Cs2AuCl [Cmcm] | r²SCAN+rVV10 | computed direct band gap 0.83 eV | computed band gap with SOC 0.83 eV
K2LiCoH6 [P-3m1] | HSE06 | computed direct band gap 4.54 eV | computed band gap with SOC 4.48 eV